DFT results

Mn1 Ni2 [I4$_1$/amd] by LDA -> calculated band gap 0.00 eV
MgTaNi2 [P4/mmm], Nb substituting for Ta, 1 in 8 by MS-B86bl -> density of states within about 0.4 eV of the Fermi level 0.672 states/eV per atom
Al1 Co4 Ta1 [F$\bar{4}$3m] by PBEsol -> volume 11.8 Å³/atom
Ga1 Mg3 Sn4 Sr2 [P$\bar{4}$m2], neutral Sn vacancy (site 3 of 3), 30-atom supercell by r²SCAN -> density of states within about 0.4 eV of the Fermi level 0.340 states/eV per atom
As1 Br6 K1 Li2 [R$\bar{3}$], (11$\bar{2}$0) slab, t$_{film}$ = 13.4 Å by PBEsol -> electron affinity 4.01 eV
Sr2CoPtO6 [I4/m] by HSE06 (remark: doubtful) -> calculated band gap 0.40 eV
Ba3HfTi2O9 [P-3m1], neutral Ti vacancy, 30-atom cell, from the pure elements by r²SCAN -> formation energy 16.10 eV
C1 Cr2 Hf4 N5 [P$\bar{3}$m1], neutral N vacancy (next to 6 Cr), 48-atom cell, μ$_i$ = μ$_i$(pure element) by PET-OMat-S (machine-learned potential) -> formation energy 1.34 eV